DFT results

W_Ca in CaF2 (calcium fluoride) (space group Fm-3m, no. 225) (site fraction 1/8) was studied in HSE06, where its a-axis length equals 5.499 Å, its doped-site bond distance d_avg, averaged over the 8 nearest neighbours equals 2.421 Å and its atomic volume change ΔΩ/Ω0 equals 1.649 %.
the Hf-Pd-Zn compound HfPdZn4 (space group P6/mmm, no. 191) was studied in r2SCAN, where its a-axis length equals 4.278 Å and its c-axis length equals 5.742 Å.
Within r2SCAN, RhZn2Al6 (space group P31m) is found to have an a-axis length of 7.112 Å and a c-axis length of 3.135 Å.
Se_P (site 2 of 2) in In5P3S3 (space group Pm, no. 6) (site fraction 1/9) was studied in r2SCAN, where its a-axis length equals 4.132 Å, its lattice constant b equals 12.37 Å, its c-axis length equals 5.883 Å, its doped-site bond distance d_avg, averaged over the 4 nearest neighbours equals 2.720 Å and its atomic volume change ΔΩ/Ω0 equals 2.125 %.